[transition-state theory on rev-vdW-DF2//r²SCAN+rVV10 (no better than guessing on published processes)] bare W(110) versus amorphous Si3N4 with 4.3 NH2 and 4.3 NH per nm², initial uptake of tetrakis(dimethylamido)hafnium after the inhibitor acetic acid (100 Pa; a full layer wherever it stays), precursor at 10 Pa (remark: this method missed its lab check on sticking probabilities; first steps on ideal surfaces, not a film's selectivity; one patch of a glass that a learned potential made; the slab has a lower form; this approach missed its lab check on selectivity; uptake on Si3N4 may be too low; uptake on W(110) is rough): base-10 logarithm of the uptake rate on W(110) relative to Si3N4 at 150 °C = -18.2, base-10 logarithm of the uptake rate on W(110) relative to Si3N4 at 250 °C = -14.8, base-10 logarithm of the uptake rate on W(110) relative to Si3N4 at 350 °C = -12.5
[r²SCAN+SOC + Boltzmann transport with a constant mean free path] Li2RhAl (F-43m, no. 216), r2SCAN lattice parameters and atomic positions (remark: the same calculation in r2SCAN missed its lab check; the mean Hall coefficient's sign depends on the scattering that is assumed): low-field Hall coefficient R0 at T = 295 K = -0.234 ×10⁻¹⁰ m³/C
[rev-vdW-DF2] N2H4(ad) on a Rh(111) slab preloaded with 1.9 acac ligands per nm², 1.57 nm² cell, acac: acetylacetonate: nearest-neighbour N_ads–Rh_surf distance = 2.11 Å, max. N-H bond length (adsorbate) = 1.04 Å, internal N-N bond length of the adsorbate = 1.46 Å
[B3LYP-D4/C-PCM] first intermediate (INT1) of the Si(OH)F2-OSiH3 + HF2⁻ reaction in water (Si–O bond cleavage, cluster model of SiO2), 3 further explicit waters, etchant at 1 mol/L, associative path; at this point: adduct: r(Si–O_leaving) = 1.678 Å
[ωB97M-V//ωB97X-D3(BJ)] gas-phase dissociative ionization e⁻ + SiF(OMe)2 → SiF(OMe) + OCH3⁺ (rearranged) + 2 e⁻ (remark: not checked against measurements): Eth (thermochemical, 0 K) = 9.75 eV
[HSE06 on r²SCAN geometries] amorphous InGaZnO4 of low density (4.75 g/cm³), O atom (bonded to 1 In, 1 Ga and 1 Zn; to 2 In and 1 Zn without the defect; 3.87 Å from the defect) at interstitial H (charge -1; as a hydroxyl; nearest metals Ga at 2.5 Å, Zn at 2.5 Å, Ga at 2.9 Å, Zn at 2.9 Å and Zn at 3.2 Å) (remark: such values missed their lab check; a learned potential made the glass; metals trap two of the electrons, and in HSE06 such forms are almost never as stable as charge +1; includes a lasting rearrangement of the glass): ¹⁷O quadrupole coupling constant (C_Q) = 5.45 MHz
[binary-encounter-Bethe (BEB) theory on Hartree-Fock orbitals with an ωB97M-V threshold] gaseous GaCl2(OtBu), name: (tert-butoxo)dichlorogallium (remark: not checked against measurements): 100 eV total electron ionisation (EI) cross-section = 19.7 Å², 200 eV total electron ionisation (EI) cross-section = 16.0 Å², 500 eV total electron ionisation (EI) cross-section = 9.61 Å², 1000 eV total electron ionisation (EI) cross-section = 5.92 Å²
[harmonic transition-state theory on rev-vdW-DF2] loss of one Cl atom from adsorbed AlClI2 to the surface, forming AlI2* and Cl*, on Al-terminated Al3Ti(110) (remark: this method missed its lab check on barriers): log10 kf(200 °C) in s⁻¹ = 10.9, log10 kf(300 °C) in s⁻¹ = 11.2, log10 kf(400 °C) in s⁻¹ = 11.4, log10 kb (s⁻¹ per site, unit coverages) at 300 °C = 11.9, log10 of the reactive sticking coefficient at 300 °C = 0.0
[PBEsol] Co (P63/mmc, no. 194), brittle cleavage along a (0001) sheet of Al solutes occupying Co lattice sites, 4.78 Al atoms/nm² (1 per 4 primitive surface cells), charge-neutral supercell, cleaved between atomic layers 1.98 Å apart (remark: not checked against measurements): W_sep(with Al) − W_sep(pure) per Al atom for rigid cleavage = -0.43 eV, maximum traction under rigid separation = 34.4 GPa, relative change in maximum cleavage stress compared with the pristine crystal = -5.1 %
[binary-encounter-Bethe (BEB) theory on Hartree-Fock orbitals with an ωB97M-V threshold] gaseous Ru(NH3), name: ammineruthenium (remark: not checked against measurements; Hartree-Fock's electronic state may differ from DFT's; a ground state's spin is unsure): 8 eV total electron ionisation (EI) cross-section = 1.38 Å², 10 eV total electron ionisation (EI) cross-section = 2.37 Å², 12 eV total electron ionisation (EI) cross-section = 3.37 Å², 15 eV total electron ionisation (EI) cross-section = 4.73 Å², 20 eV total electron ionisation (EI) cross-section = 6.48 Å², 30 eV total electron ionisation (EI) cross-section = 8.63 Å²
[ωB97M-V//r²SCAN+rVV10] amorphous Si3N4 film surface with NH2 and NH site densities of 4.3 and 4.3 nm⁻², respectively, reaction N-H* + AlEt3 → N-AlEt2* + C2H6 (AlEt3 = triethylaluminium), lateral cell area: 1.16 nm² (remark: r2SCAN+rVV10 missed its lab check on barriers; its edge-sharing tetrahedra may be unusually reactive; one patch of a glass that a learned potential made; the slab has a lower form): Ea from the adsorbed state = 1.18 eV, apparent barrier (transition state vs. separated reactants) = -0.70 eV
[r²SCAN+rVV10] initially unpassivated copper (100) surface with chlorine adsorbed to an areal density of 11.8 atoms/nm², lateral cell area of 1.01 nm² (remark: a rebuilt layer, which a real surface needn't reach; from a provisional projection): arithmetic mean of the Cl-Cu ICOHP over added Cl atoms bonded to 4 Cu = -1.03 eV, mean chlorine–copper bond order (ICOBI) for added chlorine bound to 4 Cu = 0.14
[optB88-vdW//rev-vdW-DF2] loss of one I atom from adsorbed AlFI2 to the surface, forming AlFI* and I*, on Al-terminated Al3Ta(110) (remark: the same calculation in rev-vdW-DF2 missed its lab check): activation energy (Ea) relative to the adsorbed reactant state = 0.48 eV, transition-state energy relative to the gas-phase reactant = -2.15 eV
[RPBE//rev-vdW-DF2] BNB adsorbed on the Ir (211) facet (remark: the same calculation in rev-vdW-DF2 missed its lab check): E_form (ref. BH3(g), NH3(g), H2(g)) = -2.66 eV
[r²SCAN on HSE06 geometries] quartz (SiO2) (P3221, no. 154), substitutional Fe impurity at the Si site, q = -1, S = 5/2, approximately C2 symmetry: total iron spin population = 4.15 electrons, total oxygen spin population = 0.78 electrons, total silicon spin population = 0.07 electrons
[r2SCAN] amorphous In-Ga oxide (In:Ga = 2:1), O atom (bonded to 4 In at 2.05 to 2.43 Å), defect-free, quenched sample 2 (remark: such values missed their lab check; a learned potential made the glass): ¹⁷O quadrupole coupling constant (C_Q) = -3.19 MHz, electric field gradient asymmetry parameter = 0.85
[optB86b-vdW on r²SCAN geometries] Ti (P63/mmc, no. 194), substitutional W impurity (remark: not checked against measurements): impurity formation energy of W with μ_W = E_bulk(W) = 0.69 eV
[LAK on r²SCAN geometries] In-Ga-Zn oxide (amorphous, 1:3:2 metal atomic ratio), O atom (neighbours Ga at 1.92 Å (which has 4 O), Ga at 1.92 Å (3 O), Zn at 2.00 Å (4 O), Zn at 2.03 Å (5 O); 2.89 Å from the defect) at an O vacancy (charge +1; the missing O was bonded to 1 In, 1 Ga and 1 Zn; nearest metals Zn at 1.7 Å, Ga at 1.9 Å, In at 2.6 Å, Ga at 3.0 Å and Ga at 3.0 Å) (remark: not checked against measurements; a learned potential made the glass; this form is never the stable one in HSE06): ¹⁷O isotropic hfcc = -50.2 MHz, ¹⁷O hyperfine tensor eigenvalue closest to zero = -40.4 MHz, principal ¹⁷O hyperfine coupling constant of intermediate magnitude = -40.5 MHz, largest-magnitude ¹⁷O A-tensor principal component = -69.9 MHz
[r2SCAN] α-CaF2, interstitial F, energetically preferred configuration in each charge state (remark: the supercell may bias an open shell's anisotropy; not checked against measurements): minimum principal component of the elastic dipole tensor for q = 0 (positive = expansive) = 1.3 eV, middle principal value of the elastic dipole tensor Pij at q = 0 (positive = expands the crystal) = 4.6 eV, largest principal value of the elastic dipole tensor in charge state 0 (positive for lattice expansion) = 4.6 eV
[r²SCAN+rVV10//rev-vdW-DF2] reaction Zr(N(CH3)2)(Cp)* → Zr(N(CH3)2)* + (Cp)* on Si-terminated ZrSi2(021) (axes c < a < b) (remark: the same calculation in rev-vdW-DF2 missed its lab check; the barrier may be too low, as DFT didn't follow the whole path; a much lower path may exist): activation energy (Ea) relative to the adsorbed reactant state = 1.95 eV
[transition-state theory on r²SCAN-D4//PBE0-D3(BJ) with Lindemann falloff] gas-phase reaction BH2F → BF + H2 (remark: the same calculation in ωB97M-V missed its lab check on main-group rates): log10 of the rate constant in s⁻¹ at 300 °C in 100 Pa of N2 = -23.5
[B2GP-PLYP-D3(BJ)//ωB97X-D3(BJ)] gas-phase dissociation AlCl(OEt) → AlCl + OEt (remark: not checked against measurements; a structure keeps a stray imaginary mode): bond cleavage energy at 0 K = 2.87 eV
[PBEsol] wurtzite GaN doped with 50% Sc on the cation sites, with the dopants aligned in continuous columns along the c axis, Ga24Sc24N48 supercell, cell shape and volume relaxed to zero stress (remark: the same calculation in r2SCAN+rVV10 missed its lab check): ε∞,⊥ = 6.39, high-frequency relative permittivity ε∞ along c = 6.58
[PBEsol ΔSCF on r²SCAN+rVV10 geometries] half-monolayer (2×1) phase of O in triply coordinated sites on Mo(110), N atom (bonded to 3 H, and to Mo of the surface) of intact adsorbed NH3, at a coverage of 0.89/nm² (remark: not checked against measurements): shift in N 1s core ionisation energy (binding energy plus adsorbate-free surface work function) relative to nitrogen attached to 3 H in NH3 gas = -0.15 eV